Computed values

| crystal | symmetry | method | result |
|---|---|---|---|
| Zr2TiC3 | Immm | DFT-PBE | theoretical density 6.087 g/cc; mean nearest-neighbor separation 2.268 angstrom; a-axis length 3.247 angstrom; lattice parameter b 4.603 angstrom; cell parameter along the c axis 9.723 angstrom; avg. NN distance at the Zr site (6 neighbors) 2.313 angstrom |
| Bi5SbAs6 | Cm | DFT-PBE | theoretical density 7.590 g/cc; mean nearest-neighbor separation 2.794 angstrom; a-axis length 7.221 angstrom; lattice parameter b 12.49 angstrom; cell parameter along the c axis 8.203 angstrom; angle between the a and c axes of the conventional cell 107.0 degrees |